Calculated properties

r2SCAN-D4//rev-vdW-DF2 gives gaseous V2F10 in the saturated vapor over solid VF5 (chain structure, space group Pnma, 8 formula units per primitive cell) (remark: the same calculation in rev-vdW-DF2 missed its lab check on differences between like compounds; melting and decomposition are ignored) a yi at T_sat(1 Torr) of 0.0029. rev-vdW-DF2 predicts that gaseous Hf2(C6H15NSi)2(NMe2)4 in the saturated vapor over solid Hf2(C6H15NSi)2(NMe2)4 (C6H15NSi has SMILES CC[Si]([N-2])(CC)CC) (molecular crystal, space group P21/c, Z = 2 in the primitive cell, hypothetical structure based on the Ti analogue) (remark: this method missed its lab check on differences between like compounds; melting and decomposition are ignored; this method overstates metal-organics' vapor pressures, on average over tenfold; this functional's sublimation energies depend on the pseudopotentials) has a yi at T_sat(1 Torr) of 1.